Formula, Space group, Functional, Result
Pt4Sr2Ge3P, No. 115, r2SCAN, density of states at the Fermi energy including spin-orbit interaction 0.46 per eV per atom
Sn3Pb2CaTe6, No. 12, r2SCAN+rVV10, number of 6s electrons per lead atom in filled states 1.9; barycentre of the filled part of the Pb 6s band referenced to the valence band edge Ev -7.89 eV; number of 6p electrons per lead atom in filled states 1.8; number of 5s electrons per tin atom in filled states 1.9; barycentre of the filled part of the Sn 5s band referenced to the valence band edge Ev -5.98 eV; number of 5p electrons per tin atom in filled states 1.9
Nb2YbRb2O7, No. 139, r2SCAN, L* value 40; CIELAB a* 0.00; b* value -3; C* value in CIELAB color space 3
LaKPo2, No. 166, r2SCAN+rVV10, volume per atom 40.7 Å^3/atom